Computed values

CaAuF4 (space group I4/mcm, #140), neutral vacancy on the fluorine sublattice, 24 atoms per supercell
functional: HSE03
remark: doubtful: the average over energy may be far from the value at the Fermi level itself, and can even change the other way
N(E) within ~0.4 eV of E_F: 0.334 states/eV per atom